{"formula": "TaRh2Al(110)", "sg": "No. 123", "case": "film 10.2 angstroms in thickness", "xc": "HSE03", "theoretical band gap [eV]": 0.00}
{"formula": "TaRuCu2", "sg": "No. 139", "case": "Mo replacing Ru (Mo(Ru)), 1 out of 9", "xc": "OFR2", "N(E) within ~0.4 eV of EF [states/eV per atom]": 0.436}
{"formula": "BaPd2Sn2", "sg": "P4/nmm", "xc": "HISS+SOC", "theoretical band gap [eV]": 0.00}
{"formula": "HgZnTe2", "sg": "Pna21", "case": "neutral Zn-on-Hg antisite, 32-atom cell, from the pure elements", "xc": "PET-MAD-S 1.6 (machine-learned potential)", "defect formation enthalpy ΔHf [eV]": -0.68}